| Formula | Symmetry | Theory | Remark | E_f [eV per atom] |
|---|---|---|---|---|
| Ta3Nb2VAs3P3 | C2, #5 | SCAN | doubtful: it includes the strain energy of another functional's geometry | -0.76 |
| ordered Mg0.8Zn0.2Ag | P4/mmm, #123 | vdW-DF-cx | doubtful: it includes the strain energy of another functional's geometry | -0.21 |
| MgSnGe2O7 | C2 | r²SCAN+D3(BJ)-ATM | - | -2.07 |
| Sc4P3Te | P63/mmc, #194 | AM05 | - | -1.50 |
| Zr4NiGe | I422, #97 | HSE06 | doubtful: it includes the strain energy of another functional's geometry | -0.51 |
| CuNi2In | Cmcm, #63 | TPSS | doubtful: it includes the strain energy of another functional's geometry | -0.08 |
| Sc6AsP2Sb3 | C2/m, #12 | optB88-vdW | doubtful: it includes the strain energy of another functional's geometry | -1.25 |
| Na2PtS2 | Immm, #71 | r2SCAN | - | -1.03 |
| PdAuIn2 | Fm-3m | HSE06 | doubtful: it includes the strain energy of another functional's geometry | -0.40 |
| ScNbC2 | P63/mmc, #194 | PBEsol | - | -0.60 |
| V5Ru2 | C2/m | BEEF-vdW | doubtful: it includes the strain energy of another functional's geometry | -0.30 |
| Ni2HfGe2 | P4/nmm, #129 | SevenNet-0 (machine-learned potential) | - | -0.53 |
| SnSiO3 | Cmcm, #63 | MACE-MPA-0+D3(BJ) (machine-learned potential) | - | -2.10 |
| ordered LaSe0.5S0.5Te2 | Amm2, #38 | HSE06+D3(BJ) | doubtful: it includes the strain energy of another functional's geometry | -1.50 |
| ordered PtS0.75Se1.25 | Cm, #8 | r²SCAN+D3(BJ) | - | -0.46 |
| YPd2ZnGa2 | P-3m1, #164 | r2SCAN | - | -0.72 |